Calculated properties

Compound  Symmetry  System  Method  Remark  Result
ordered TiSe₁.₂₅Te₀.₇₅  #156  in the Mo₄Se₅Te₃ lattice  rVV10  -  density of states N(E) averaged over approximately E_F ± 0.4 eV 0.764 states/eV per atom
ordered Mg₀.₅Hg₀.₅S  #26  -  r2SCAN  -  E_form -0.94 eV atom⁻¹
ZrNb₂WS₈  #156  -  rVV10  -  lowest Γ-point phonon frequency excluding acoustic modes (imaginary reported as negative) 13.19 cm⁻¹
BiSbS₂Te  #10  -  r2SCAN+D3(BJ)  -  cell volume per atom 27.9 A^3/atom
CsRb₂MgBr₅  #71  ε_biax = -0.75% in the (100) plane  DD-r2SCANH+SOC  -  theoretical electronic band gap 6.79 eV
Cs₂BrClF₄  #10  -  PBEsol  -  K_0 12 GPa
Ba₂AuCuAl₆  #166  -  HISS  -  density of states N(E) averaged over approximately E_F ± 0.2 eV 0.273 states/eV per atom
Fe₄Al₃  #139  ε_[001] = +1.5%, uniaxial  PBEsol  -  density of states N(E) averaged over approximately E_F ± 0.2 eV 0.685 states/eV per atom; spin polarization near E_F -17.98 %; highest spin magnetic moment among all atomic sites 2.051 μB; E_strain 0.485 meV per atom; σ (uniaxial, tension positive) 1.033 GPa
YZn₂Ge  #123  ε_biax = +2.4% in the (001) plane  PBEsol  -  density of states N(E) averaged over approximately E_F ± 0.2 eV 0.298 states/eV per atom; mean carrier speed at the Fermi energy 8.775 10⁵ m/s; E_strain 12.04 meV per atom; mean in-plane stress σ_∥ (positive = tensile) 4.230 GPa
Cs₂GeF₂Cl₄  #139  ε_biax = +2% in the (001) plane  PBEsol  -  E_strain 0.881 meV per atom; mean in-plane stress σ_∥ (positive = tensile) 0.243 GPa
RuNiCuAl₃  #99  -  WC+SOC  -  theoretical electronic band gap 0.00 eV
MnCu2Al  Fm-3m  on the lattice of MnNi2Al  PBEsol  without LO-TO splitting  highest Γ-point phonon frequency 328 cm⁻¹